Calculated properties

BaSb2O6 (space group Pbam) by DFT (PBEsol) -> lowest optical phonon frequency at Γ (imaginary shown as negative) 65.16 cm-1, direction-averaged optical dielectric constant 4.599, orientationally averaged refractive index in the long-wavelength limit 2.144
Al3Zn2Ba (space group P6/mmm) by SCAN (remark: doubtful: it includes the strain energy of another functional's geometry) -> heat of formation -0.24 eV atom⁻¹
Al2Mg2S3Te2 (space group P-3m1) by optB86b-vdW -> B0 36 GPa
B3PAsSb (space group Cm) by DFT (LDA) -> computed energy gap 0.65 eV
BiInNi (space group P63mc) by DFT (PBEsol) (remark: without LO-TO splitting) -> maximum zone-center phonon frequency (no LO-TO splitting) 186 cm-1
Cu5Co (space group P2/m) by hybrid DFT (HSE06) -> density of states within about 0.4 eV of the Fermi energy 0.253 states/eV per atom, near-EF spin polarization -5.23 %, maximum site-projected spin moment 2.014 μ_B
Mo2W4C3Si3 (space group P3m1) by DFT (PBEsol) -> volume per atom 12.3 Å³ per atom
AlGaBN3 (space group Imm2) by DFT (PBEsol) -> directional harmonic mean hole mass ⟨1/mh*⟩⁻¹ 0.621 m₀, shear modulus (VRH average) 144.2 GPa, isotropic Young's modulus in the Voigt–Reuss–Hill (VRH) scheme 359.7 GPa, VRH Poisson's ratio 0.247, empirical-model Hv 21.78 GPa
InPO2 (space group R-3m) by hybrid DFT (HSE06) (remark: without LO-TO splitting) -> maximum zone-center phonon frequency (no LO-TO splitting) 548 cm-1
ordered AuIn0.5Ga0.5Te2 (space group I-4), pressure: 8 GPa by DFT (PBEsol) (remark: without LO-TO splitting) -> maximum zone-center phonon frequency (no LO-TO splitting) 234 cm-1
Al2RhPd3Ta2 (space group I4mm) by DFT (r2SCAN) -> mass per unit volume 11.70 g cm⁻³, mean nearest-neighbour distance 2.634 angstrom, a-axis lattice constant 4.075 angstrom, cell length c 14.32 angstrom, mean Rh–neighbor distance (13 nearest neighbors) 2.791 angstrom, mean Pd–neighbor distance (13 nearest neighbors) 2.807 angstrom
Au3Cu (space group P4/mmm) by DFT (r2SCAN) -> a-axis lattice constant 2.917 angstrom, cell length c 7.536 angstrom, mass per unit volume 16.95 g cm⁻³, mean nearest-neighbour distance 2.729 angstrom
tetragonal perovskite NbKO3, uniaxial [001] strain of -4.5%, laterally clamped by DFT (LDA) -> computed minimum direct energy gap 2.162 eV
Ca2SiF8 (space group C2/m) by DFT (r2SCAN) -> static relative permittivity 6.3
Nb2TiSi2 (space group P4/mbm) by DFT (r2SCAN) -> mass per unit volume 6.199 g cm⁻³, mean nearest-neighbour distance 2.514 angstrom, a-axis lattice constant 6.667 angstrom, cell length c 3.494 angstrom, mean distance d_avg of the 6 nearest atoms from the Nb site 2.638 angstrom
ZnLiNaS2 (space group P3m1) by DFT (r2SCAN) -> direction-averaged optical dielectric constant 4.345, orientationally averaged refractive index in the long-wavelength limit 2.084